Simulation summary

[r2SCAN+D3(BJ)-ATM] monoclinic Mg3Zn3GaAl3O12 (Cm, monoclinic) (remark: doubtful: it includes the strain energy of another functional's geometry): mixing enthalpy with respect to Cm Zn6GaAl3O12 and Cm Mg6GaAl3O12 = -3.467 meV/atom